Computed values

| compound | space group | case | method | remark | result |
|---|---|---|---|---|---|
| second intermediate in the aqueous cleavage of the Si-O bond of SiH(SiH3)2-OH (a cluster model of silicon) by water | - | 3 further explicit waters, in pure water, associative path; at this point: adduct | ωB97M-V/SMD//B3LYP-D4 | - | Si-O Wiberg bond order (bond to the leaving group) 0.49; intrinsic atomic orbital charge on the central Si 0.78 e; intrinsic atomic orbital charge on the leaving O -0.70 e |
| wurtzite GaN | P63mc | Fe on Ga's site next to Mg on Ga's site, charge -1, spin 5/2, about Cs symmetry, nucleus: Ga with 4 N at 1.94 to 1.95 Å, 3.18 Å from the atom with the most spin | r2SCAN on HSE06 geometries | the isotropic part lacks core polarization; in a test radical the isotropic part was over 25% off the all-electron value | isotropic ⁶⁹Ga hyperfine coupling a 7.85 MHz; axial ⁶⁹Ga hyperfine coupling b (A∥ = a + 2b) 0.95 MHz |
| CF2 adsorbed on fluorinated rutile GeO2(110), with 5.6 terminal F and 5.6 bridging F per nm² | - | coverage 0.93 per nm², reacted: CF3 (with F from the surface, on Ge) | HSE06-D3//r2SCAN+rVV10 | not checked against measurements; depends on the slab's thickness; other products may be lower | reactive adsorption energy from the gas (negative if exothermic) -1.29 eV |
| 4H-SiC | - | phosphorus-phosphorus pair (P_C–P_Si), on the hexagonal site of C and the quasi-cubic site of Si, net spin 0 μB at charge +2 and 1 μB at charge +1 | HISS | one charge is never the lowest (negative U); the pair isn't bound at some charges; from an extrapolated curve; such values missed their lab check | relaxation energy (charge +1, from the geometry of charge +2) 0.52 eV; Huang Rhys factor (charge +1, from the geometry of charge +2) 10 |
| HBr adsorbed on bare InAs(110) | - | coverage 0.64 per nm², intact | HSE06-D3//r2SCAN+rVV10 | the same calculation in r2SCAN+rVV10 missed its lab check; at best metastable, as a reacted form is lower in r2SCAN+rVV10 | adsorption energy (negative if bound) -0.46 eV |
| Ir(111)-p(2×2)-O with 0.25 ML O in fcc hollow sites | - | reaction Ru(EtCp)2 → Ru(EtCp)* + EtCp* (dissociative adsorption), 1.02 nm² cell | r2SCAN+rVV10 | not checked against measurements | adsorption energy before reaction (negative if bound) -1.70 eV; reaction energy (from the separated reactants to the product) -1.43 eV; reaction energy (from the separated reactants to the product, at the best site found) -1.90 eV |
| SrTiO₃ in the perovskite structure with 4 Bi and 4 Sc substituting for Sr and Ti, respectively, per 8 f.u. | - | one quasi-random cell, stress-free, space group Cc, pseudocubic axes a ≤ b ≤ c | PBEsol on r2SCAN+rVV10 geometries | not checked against measurements | mean Born effective charge of O along a -2.88 e; mean Born effective charge of O along b -2.79 e; mean Born effective charge of O along c -2.79 e |
| SiH₃SiH₂ adsorbed on a silicon-terminated CoSi₂(111) slab precovered with 5.4 cobalt atoms per nm² | - | 1.12 nm² cell | r2SCAN+rVV10//rev-vdW-DF2 | the same calculation in rev-vdW-DF2 missed its lab check on clean surfaces; may include the slab's own magnetism | formation energy (against SiH4(g) and H2(g)) -3.12 eV |
| monoclinic As₂Se₃ | C2/m | arsenic-site manganese, on the 4i site with 6 Se neighbours at a mean 2.68 Å | r2SCAN+rVV10 | this charge state isn't settled | distance from the Mn atom to its nearest neighbour, Se (charge -3) 2.63 Å; displacement of the Mn atom from the lattice site (charge -3) 0.18 Å |
| Ga interstitial in a-ZrO₂ | - | Fermi level at mid-gap | DFT (r2SCAN) | not checked against measurements; a learned potential made the glass | most stable charge state 3 e |
| Ni3Al | Pm-3m | interstitial He, most stable site, He next to 6 Ni, He taken from He gas | r2SCAN+rVV10 on rescaled r2SCAN geometries | not checked against measurements; run without spin, though r2SCAN would give the crystal moments | solution energy (without zero-point energy) 4.34 eV; solution energy (with zero-point energy from r2SCAN) 4.40 eV |
| zincblende GaP | - | cadmium-nitrogen pair (Cd_Ga–N_P), charge -1, atom: N with 3 Ga at 1.99 Å and 1 Cd at 2.31 Å, part of the defect | PBEsol ΔSCF on r2SCAN geometries | such values missed their lab check; one k-point can split like atoms by about 0.3 eV | core-level N 1s binding-energy shift (relative to N on P's site at charge 0) -0.74 eV |
| (001)-oriented polar orthorhombic ZrO₂ (space group Pca2_1) between short-circuited oxygen-terminated IrO₂(100) electrodes | - | 8 cation planes thick, rutile IrO2 strained to fit the film, single domain, polarization counted from cubic fluorite, polarized from bottom to top, with one O moved from the film's outermost layer into the electrode at the bottom interface, one per 80 Å², neutral cell | r2SCAN+rVV10 | this method missed its lab check; an electrode reconstructed; the film didn't stay uniform, so its phase and any polarization are only the starting ones | energy to move that O into the electrode 5.84 eV |
| the reaction WCl5(g) + 5/4 CH3OH(g) → W(s) + 5/4 CO(g) + 5 HCl(g) | - | - | r2SCAN+rVV10//rev-vdW-DF2 | this method missed its lab check, putting depositions too far uphill | electronic reaction energy 3.00 eV; reaction free energy with each gas at 1 bar (200 °C) -0.03 eV; reaction free energy with each gas at 1 bar (300 °C) -0.55 eV; reaction free energy with each gas at 1 bar (400 °C) -1.07 eV |
| I loss from SiF₂I₂* to give SiF₂I* and I* on the Si-terminated (101̄1) facet of hexagonal-phase MoSi₂ | - | - | harmonic transition-state theory on rev-vdW-DF2 | this method missed its lab check on barriers; the surface itself rearranges | log10 of the backward rate constant in s⁻¹ (300 °C, per site at unit coverages) -3.5 |
| substitutional carbon (C_O) with additional hydrogen near the a-SiO₂/a-InGaZnO₄ heterointerface | - | 2.5 Å into the amorphous InGaZnO4 from interface 2 | hybrid DFT (HSE06) | one site in one model; a metastable level; the glass itself may hold the carrier; includes a wider rearrangement of the stack; an unsure charge correction; its depth differs with its charge; this method missed its lab check | transition level above valence band of amorphous InGaZnO4 (+2/+1) 2.20 eV |
| bixbyite In₂O₃ | Ia3̄ | oxygen-site arsenic, charge +3, As relaxed off the site, like an interstitial beside a vacancy, no free-carrier scattering, 1e20 defects/cm³, 300 K, relaxation-time approximation | HSE06 (partly with r2SCAN force constants) + T-matrix and Boltzmann transport | the same calculation in r2SCAN missed its lab check on dopants that give free carriers; the defect's scattering is probably a little low | phonon frequency (below which 50% of the heat is carried) 1.2 THz; phonon mean free path (below which 50% of the heat is carried) 140 nm |
| reaction Ru(C6H6)(chd)* → Ru(C6H6)* + chd* on Ru(10-15) precovered with 5.9 NH per nm² | - | 1.69 nm² cell, chd: 1,3-cyclohexadiene | rev-vdW-DF2 | this method missed its lab check on clean surfaces' barriers; the barrier may be far too high, as the path may not begin at the reactant's lowest pose; the layer rearranges into a higher form than its reference, and a lower one may exist; the search may have missed a lower arrangement of the layer; DFT didn't follow the whole path; it binds differently on the clean surface | energy of the transition state less that on the clean surface, both relative to the gas 2.63 eV |
| perovskite-phase SrZrO₃ with 1 calcium substituted for zirconium and 1 oxygen vacancy for every 8 formula units | - | lowest arrangement found, stress-free, space group P1, pseudocubic axes a ≤ b ≤ c | r2SCAN+rVV10 | not checked against measurements; includes local shifts around the defects | mean polar displacement of Zr along a 0.035 Å; mean polar displacement of Zr along b 0.008 Å; mean polar displacement of Zr along c 0.007 Å |
| amorphous In-Ga-Zn-O (In:Ga:Zn = 2:3:1) | - | O atom (bonded to 2 In and 1 Ga; 2.94 Å from the defect) at an O vacancy holding one H (charge +1; as H on metal; the missing O was bonded to 2 In and 2 Ga; nearest metals Ga at 1.9 Å, Ga at 2.4 Å, In at 2.4 Å, In at 2.8 Å and In at 3.4 Å) | DFT (r2SCAN) | not checked against measurements; a learned potential made the glass; without the cell's charged background, about 0.2 eV higher per unit of positive charge; with the core hole its sign may differ | initial-state O 1s binding-energy shift (relative to its element's mean in the defect-free film) 0.29 eV; initial-state O 1s binding-energy shift (relative to the same atom without the defect) -0.02 eV |
| B on Ta's site in amorphous Ta75Si25 | - | mean over sites | DFT (r2SCAN) | a learned potential made the glass | Bader charge of B -1.32 e; Bader volume of B 12.9 Å³; magnetic moment of B 0 μB; distance from B to its nearest atom 2.20 Å |
| Hf₀.₅Zr₀.₅O₂ in the polar orthorhombic Pca2_1 phase | - | (101) film at +3% biaxial strain, one quasi-random Hf16Zr16O64 cell, uniform polarization reversal through the tetragonal structure | DFT-LDA | not checked against measurements; the tetragonal structure is distorted | spontaneous polarization (half the charge switched along c) 47.5 μC/cm² |
| InGaZnO4 | - | recoiling O atom, layered, Ga/Zn-ordered structure, axes b < a < c, bonded to 2 Ga and 2 Zn, 182-atom cell at 0 K, kicked along [1 -0.3 -0.75], 42° from pointing at a bonded neighbour, on a line that passes 0.3 Å from the O atom 2.6 Å ahead, one trajectory after a recoil of 24.8 eV | HSE06 on r2SCAN geometries | not checked against measurements | energy stored in the relaxed damage 6.05 eV |
| an extra W atom in amorphous HfAl2O5 | - | charge +4, Fermi level at mid-gap, mean over cells' lowest sites | PBEsol on r2SCAN geometries | not checked against measurements; a learned potential made the glass | solution energy (against bulk W) 2.21 eV; solution energy (against a free W atom) -6.94 eV |
| H at the Σ5 (001) twist grain boundary in fcc Cu | - | one solute atom per 0.64 nm² | DFT (r2SCAN) | not checked against measurements | free-surface segregation energy from an interstitial site in bulk Cu (negative if bound) (solute left where the cleavage finds it) -0.56 eV |
| bare GaAs(110) | - | reaction CCl4(g) → CCl3* + Cl* (dissociative adsorption; CCl3 goes to the As atom and Cl to the Ga atom) at two bonded surface atoms (bare Ga and bare As), 1.35 nm² cell | transition-state theory on rev-vdW-DF2//r2SCAN+rVV10 | r2SCAN+rVV10 missed its lab check on barriers | log10 of the rate of crossing the barrier in s⁻¹ (from the gas at 1 Torr, per free site, 400 °C) 1.9; log10 of the rate of crossing the barrier in s⁻¹ (from the gas at 1 Torr, per free site, 550 °C) 2.1; log10 of the rate of crossing the barrier in s⁻¹ (from the gas at 1 Torr, per free site, 700 °C) 2.3; log10 of the rate constant of crossing the barrier in s⁻¹ (from the adsorbed state, 400 °C) 10.0; log10 of the rate constant of crossing the barrier in s⁻¹ (from the adsorbed state, 550 °C) 10.6; log10 of the rate constant of crossing the barrier in s⁻¹ (from the adsorbed state, 700 °C) 10.9 |
| fluorinated (001) surface of monoclinic HfO₂ with a bridging F coverage of 7.6 nm⁻² | - | F atom (bonded to Mo; F-Mo 1.80 Å; one of 2 alike) of intact adsorbed MoF6, coverage 0.95 per nm² | r2SCAN on r2SCAN+rVV10 geometries | one of several forms of this termination; the surface is metastable, as it has a lower form; partly dissociated, with a bond stretched by over 18%; at best metastable, as a reacted form is lower; less sure, as electrons probably drifted into a level that the hole pulls down | Bader charge of F (with the core hole, counting its charge) 0.07 e; adsorbate's gain of Bader electrons with the core hole (which overstates the charge transfer) 0.34 |
| C_N near the Si₃N₄/GaN polar-face interfaces | - | 1.4 Å into the GaN from interface 1, the Ga face, (0001), of GaN against Si3N4 | DFT (r2SCAN) | one site in one model; the same calculation in HSE06 missed its lab check | transition level above valence band of GaN (0/-1) 0.63 eV |
| reaction Hf(NH3)Cp2Cl2* → Hf(HCl)(NH2)Cp2Cl* on Hf/N-terminated HfN(100) | - | - | harmonic transition-state theory on rev-vdW-DF2 | this method missed its lab check on barriers; an adsorbate's ring lies on the surface, and has nearly left its metal; the barrier may be far too high, as the path may not begin at the reactant's lowest pose; only an estimate, as no saddle converged | log10 of the backward rate constant in s⁻¹ (300 °C) -7.2 |
| elementary step O₂* → 2O* on Rh(211) in the presence of 1.7 acac* per nm² | - | 1.78 nm² cell, acac: acetylacetonate | harmonic transition-state theory on optB88-vdW//rev-vdW-DF2 | the same calculation in rev-vdW-DF2 missed its lab check on clean surfaces' barriers; any barrier to entering the layer is left out | log10 of the reaction probability per collision from the gas (300 °C, if the layer doesn't block it) 0.0 |
| intermediate of HF/H₃O⁺-mediated Ge-Si bond scission in GeH(SiH₃)₂-SiH₃, a cluster model of SiGe, in aqueous solution | - | 3 further explicit waters, etchant at 1 mol/L, its parts already together, dissociative path; at this point: with the bond broken and nothing in its place | ωB97M-V/SMD//B3LYP-D4 | - | Ge-Si Wiberg bond order (bond to the leaving group) 0.18; intrinsic atomic orbital charge on the central Ge 0.30 e; intrinsic atomic orbital charge on the leaving Si 0.78 e |
| α-cristobalite SiO2(101) with 4.9 single silanols per nm² | - | reaction O-H* + In(NMe2)3 → O-In(NMe2)2* + HNMe2 (first ligand exchange), 1.63 nm² cell | HSE06-D3(BJ)//r2SCAN+rVV10 | not checked against measurements; other bonds change too | reaction energy (from the separated reactants to the separated products) -2.48 eV; reaction energy (from the separated reactants to the adsorbed products, before desorption) -3.39 eV; desorption energy of the gaseous product 0.92 eV |